First-principles data

Task: estimate the DFT-r2SCAN result for the carbon–titanium complex (C_O–Ti_In) in bixbyite indium oxide in No. 206 (charge +1, on the In site with 6 O at 2.13 to 2.23 Å) (remark: such values missed their lab check, which had only other elements).
Answer: initial-state In 3d core-level binding energy shift relative to pristine bulk for an atom 3.0 Å from the defect center (3rd highest value among 3 inequivalent site types at that distance) 0.01 eV, initial-state ΔEB(In 3d) w.r.t. perfect crystal (one atom at r = 3.0 Å from defect center, 2nd highest value of 3 site types at this r) 0.14 eV, In 3d binding energy shift from the defect-free crystal in the initial-state approximation, for one atom 3.0 Å from the defect centre (highest value of 3 site types at this distance) 0.62 eV, initial-state In 3d core-level binding energy shift relative to the pristine crystal for an atom 3.7 Å from the defect center 0.48 eV, initial-state In 3d core-level binding energy shift relative to the pristine crystal for an atom 3.8 Å from the defect center 0.44 eV and initial-state In 3d core-level binding energy shift relative to the pristine crystal for an atom 3.9 Å from the defect center 0.59 eV

Task: estimate the DFT-r2SCAN result for the carbon–hydrogen complex (C_P–H_i) in ZB indium phosphide (charge 0) (remark: such values missed their lab check, which had only other elements; one k-point can split like atoms by about 0.3 eV).
Answer: initial-state In 3d core-level binding-energy shift relative to the perfect crystal, averaged over 3 atoms 2.4 Å from the defect center -0.27 eV, initial-state In 3d core-level binding energy shift relative to the pristine crystal for an atom 2.8 Å from the defect center 0.67 eV, initial-state P 2p core-level binding-energy shift relative to the perfect crystal, averaged over 3 atoms 4.0 Å from the defect center 0.21 eV, initial-state P 2p core-level binding-energy shift relative to the perfect crystal, averaged over 4 atoms 4.1 Å from the defect center -0.05 eV and initial-state P 2p core-level binding-energy shift relative to the perfect crystal, averaged over 3 atoms 4.4 Å from the defect center -0.13 eV